Simulation summary

We ran r2SCAN+rVV10 on LiUI6 (space group P-31m) and found that its m* of holes parallel to the (001) plane is 1.1 mₑ and its hole mass parallel to the c-axis is 1.6 mₑ.

We ran r2SCAN on Na2HgF6 (space group Pnnm) and found that its b-axis hole effective mass is 21 mₑ and its mh* along a is 46 mₑ.

When Na₃V(SO₄)₃ (space group P-1) is calculated with r2SCAN+U, the m*h (∥ [111]) is 4.8 mₑ.

When ordered MgTe₀.₇₅S₀.₂₅ (space group Pmm2) is calculated with r2SCAN+rVV10, the mh* along a is 0.28 mₑ, the hole mass parallel to the c-axis is 1.5 mₑ and the b-axis hole effective mass is 4.1 mₑ.

We ran r2SCAN on NaCaAlSi₂O₇ (space group Cmm2) and found that its hole mass parallel to the c-axis is 2.4 mₑ and its b-axis hole effective mass is 24 mₑ.

When Tl₂Cd₂UO₆ (space group C2/m) is calculated with r2SCAN, the hole mass parallel to the c-axis is 0.67 mₑ, the b-axis hole effective mass is 0.71 mₑ and the hole effective mass perpendicular to the bc plane is 0.99 mₑ.

When NH4Zn4(NH3)(PO4)3 (space group P-1) is calculated with r2SCAN, the effective hole mass along a direction 14° from the a axis is 7.1 mₑ and the hole effective mass at 14° from the normal to the ac plane is 12 mₑ.

We ran r2SCAN+rVV10 on Rb₂LiNbS₄ (space group P-1) and found that its hole effective mass at 10° from the a* axis is 1.2 mₑ, its hole effective mass mh* at 7° from [010] is 2.4 mₑ and its mh* (6° from c*) is 8.7 mₑ.